| Compound | Symmetry | Case | Functional | (+/0) charge transition level above the VBM [eV] | (+/0) charge transition level below the CBM [eV] | (0/−) charge transition level above the VBM [eV] | (0/−) charge transition level below the CBM [eV] |
|---|---|---|---|---|---|---|---|
| cadmium diphosphide (CdP2) | Pna2_1 | C atom occupying a P lattice site, site 4a: 0.01 0.73 0.15 | r²SCAN with HSE06 band edges | 0.47 | 1.64 | 0.57 | 1.54 |